Simulation summary

r²SCAN predicts that a C interstitial defect (C$_{i}$) in Al$_3$Sc (Pm$\bar{3}$m, cubic) (most stable position, C coordination: 4 Al + 2 Sc) has a minimum C-Al distance of 2.02 Å, a minimum C-Sc distance of 2.17 Å and a distance between the C atom and the closest Al site of the perfect lattice of 2.04 Å. r²SCAN gives C interstitial migration in TiAl (P4/mmm, tetragonal) (at the energy maximum along the (001) in-plane migration path, 2 Al and 2 Ti around C) (remark: run without spin, though r2SCAN would give the crystal moments) a minimum C-Al distance of 1.90 Å, a minimum C-Ti distance of 2.10 Å, a distance between the C atom and the closest Al site of the perfect lattice of 1.52 Å and a carbon hopping distance of 1.41 Å. r²SCAN predicts that interstitial C in CuAl2 (I4/mcm) (θ phase structure, 96-site supercell) has a minimum C-Al distance of 1.96 Å, a CN(C) of 4, a defect relaxation volume of 7.5 Å³, a minimum elastic dipole eigenvalue P$_{min}$ of 4.5 eV, a middle eigenvalue of the elastic dipole P$_{ij}$ of 4.5 eV and a largest principal component of the elastic dipole tensor P of 7 eV. r²SCAN predicts that interstitial C at the Σ3 (111)[1$\bar{1}$0] symmetric tilt grain boundary in CsCl-type RuAl (GB solute coverage = 3.24 atoms nm⁻²) (remark: the solute's site lies off the boundary plane) has a shortest C–Al interatomic distance of 1.98 Å, a shortest C–Ru interatomic distance of 1.98 Å, a net Bader charge of the C solute atom of -1.55 e and a segregation-induced normal expansion of the grain boundary, relative to the undecorated boundary of 0.19 Å.